Simulation summary

Task: estimate the DFT (r2SCAN) result for Al6CoGe2 (P-62m).
Answer: second-order elastic constant C11 191 GPa, second-order elastic constant C12 81.0 GPa, second-order elastic constant C13 31.1 GPa, second-order elastic constant C33 188 GPa and second-order elastic constant C44 44.7 GPa

Task: estimate the r²SCAN+rVV10 result for AuRhTe4 (C2/m).
Answer: formation energy from the elements -0.28 eV atom⁻¹